{"formula": "monoclinic Ga₂Al₂TeSSe₄", "sg": "Pm", "xc": "r²SCAN+D3(BJ)", "average nearest-neighbor distance for tellurium atoms [Å]": 2.512}
{"formula": "monoclinic PdTe₅", "sg": "P2/m", "xc": "r²SCAN", "average nearest-neighbor distance for tellurium atoms [Å]": 2.802}
{"formula": "monoclinic Mg₃BeTe₃S", "sg": "Cm", "xc": "r²SCAN", "average nearest-neighbor distance for tellurium atoms [Å]": 2.477, "average nearest-neighbor distance for sulfur atoms [Å]": 2.455}
{"formula": "triclinic SnCsTeS₂", "sg": "P1", "xc": "GGA-PBEsol", "average nearest-neighbor distance for tellurium atoms [Å]": 2.760}
{"formula": "triclinic GaAg₂BTe₃Se", "sg": "P1", "xc": "GGA-PBEsol", "average nearest-neighbor distance for tellurium atoms [Å]": 2.283}
{"formula": "monoclinic Ga₂Te₂S₃", "sg": "C2/m", "xc": "r²SCAN+D3(BJ)", "average nearest-neighbor distance for tellurium atoms [Å]": 2.534, "average nearest-neighbor distance for sulfur atoms [Å]": 2.473}
{"formula": "monoclinic YHTe₂", "sg": "P2₁/m", "xc": "HSE06+D3", "average nearest-neighbor distance for tellurium atoms [Å]": 2.347}
{"formula": "PdTeSe4", "sg": "P2/m", "xc": "r²SCAN", "average nearest-neighbor distance for tellurium atoms [Å]": 2.802, "average nearest-neighbor distance for selenium atoms [Å]": 2.473}
{"formula": "monoclinic TeCl", "sg": "C2/m", "xc": "r²SCAN+D3(BJ)", "average nearest-neighbor distance for tellurium atoms [Å]": 2.621}